amorphous In-Ga-Zn oxide (In:Ga:Zn = 1:2:1), O atom (bonded to 1 In and 2 Ga at 1.83 to 2.06 Å), defect-free, quenched sample 1 by LAK on r2SCAN geometries (remark: such values missed their lab check; a learned potential made the glass) => ¹⁷O quadrupolar coupling constant C_Q 5.33 MHz
a-InGaZnO (In:Ga:Zn = 1:3:6), Zn atom (bonded to 4 O; 3.17 Å from the defect) at an O vacancy (charge +2; the missing O was bonded to 1 Ga and 3 Zn; nearest metals Zn at 2.1 Å, Zn at 2.4 Å, Ga at 2.5 Å, Ga at 2.9 Å and Zn at 3.2 Å) by HSE06 on r2SCAN geometries (remark: such values missed their lab check; a learned potential made the glass; the structure isn't a minimum in HSE06; includes a lasting rearrangement of the glass) => ⁶⁷Zn NMR quadrupolar coupling parameter C_Q -32.2 MHz
pair of neutral O and Kr atoms in vacuum, state: lowest found, energy reference: free atoms by scalar-relativistic CCSD(T) (remark: not checked against measurements) => E_int at R = 0.15 Å 9610.8 eV, E_int at R = 0.2 Å 5567.8 eV, E_int at R = 0.25 Å 3596.2 eV, E_int at R = 0.3 Å 2384.7 eV, E_int at R = 0.35 Å 1625.6 eV, E_int at R = 0.4 Å 1142.2 eV
layered hexagonal (held flat) Al0.67Sc0.33N with Mg on 2.08% of the cation sites and Hf on 2.08% of the cation sites, stress-free, one quasi-random Al30Sc16HfMgN48 cell by r2SCAN+rVV10 => crystal volume per cation-sublattice site 22.07 Å3, lattice parameter ratio c/a 1.249